First-principles data

Compound	Symmetry	Case	Method	Remark	Defect formation enthalpy ΔH_f [eV]
Y3Zn intermetallic	P4/mmm	point defect Zn_i⁰, 32-site supercell, μ_Y at the Y-rich limit	DFT-PBEsol	-	1.26
CaCuO2 (calcium copper oxide)	P4/mmm	point defect O_i⁰, 32-atom host supercell, chemical potentials taken from the elemental phases	SevenNet-0 (machine-learned potential)	-	0.88
Zr2FePt9 intermetallic	P4/mmm	point defect Fe_Pt⁰ (site 1 of 4), 24-atom host supercell, chemical potentials taken from the elemental phases	PET-OMat-S (machine-learned potential)	not the ground state	0.16
Ba8Sb5Te	I-4	point defect Va_Sb⁰ (site 2 of 2), 28-atom host supercell, chemical potentials taken from the elemental phases	DFT-r2SCAN	-	1.60